DFT results

the SnF3(001) surface (Fm-3m, No. 225) (film 13.0 angstroms in thickness) was studied in HSEsol, where its calculated E_gap equals 4.0 eV.
A neutral In monovacancy (V_{In}) (site 1 of 8) in a sheet of In8TeS2Se5 (simulation box of 32 atoms) was studied in DFT (r2SCAN), where its separation of the outermost nuclei along the surface normal equals 5.571 Å, its average outward displacement of the defect's nearest neighbors equals -0.612 Å and its maximum atomic displacement in the host lattice equals 1.173 Å.
Within DFT (PBEsol), a Cs-for-Ba substitution (Cs_{Ba}) in Mn2BaGe2 (I4/mmm, No. 139) (1 of 5 replaced) is found to have a unit-cell parameter a of 4.022 Å, a length of lattice vector c of 12.84 Å, an avg. dopant–NN distance (8 neighbors) of 3.450 Å and a ΔV/V (per-atom volumes) of 3.025 %.
Within hybrid DFT (HSE06), the Cu4Ca2SiGe(10-10) surface (P-3m1, No. 164) (film 7.1 angstroms in thickness) (remark: doubtful: it includes the strain energy of another functional's geometry) is found to have a surface energy of 1.2 J/m².
SnRhIrLaP (P4/nmm, No. 129) was studied in PBEsol+DMFT, where its largest long-lived d-shell local moment in the paramagnetic state equals 0.028 μ_B, its instantaneous d-shell moment (maximum over sites) equals 1.147 μ_B and its quasiparticle mass enhancement 1/Z equals 1.028.
Within r²SCAN+rVV10, a Pb-for-Co substitution (Pb_{Co}) in GaCoCuO4 (Imma, No. 74) (1 of 4 replaced) (remark: not the ground state) is found to have an electronic density of states near the Fermi level (within about 0.4 eV) of 0.276 states/eV per atom, a spin polarization ratio near the Fermi energy of -84.41 %, a net spin magnetic moment per cell of 15.07 μ_B and a highest spin magnetic moment among all atomic sites of 2.756 μ_B.
Within PET-OMat-S (machine-learned potential), a neutral Ge monovacancy (V_{Ge}) (site 3 of 5) in ordered Sn0.25Ge0.75 (C2, No. 5) (36-atom simulation cell, Sn-rich chemical potentials) is found to have a defect formation energy of 1.9 eV.
Within DFT (r2SCAN), In5CuPd6 (C2/m, No. 12) is found to have an electronic density of states near the Fermi level (within about 0.4 eV) of 0.358 states/eV per atom.